First-principles data

[RPBE//rev-vdW-DF2] reaction HF* → F* + H* on Si-terminated tetragonal WSi2(112) precovered with 12.1 F per nm², 1.24 nm² cell (remark: not checked against measurements; the surface itself rearranges; an adsorbed state may be short-lived; the layer has a lower arrangement that the search missed; the search may have missed a lower arrangement of the layer; may include a further rebuilding of the surface): Δ_rE for separately adsorbed species = -0.84 eV